Calculated properties

According to r2SCAN+rVV10, a surface Mo atom (bonded to 10 Mo, and to 2 C of the adsorbate; level with the adsorbate-free surface's top heavy atom) beside the adsorbed product of the step W(CO)6 → W(CO)5* + CO* on clean Mo(110) (surface coverage 0.89 nm⁻²) (remark: the product may have lower forms) has a smallest bond length d(Mo–Mo) of 2.65 Å, an upper end of the Mo–Mo bond-length range of 3.34 Å, a minimum Mo–C bond distance to the adsorbed species of 2.10 Å and a longest surface–adsorbate Mo–C bond of 2.37 Å.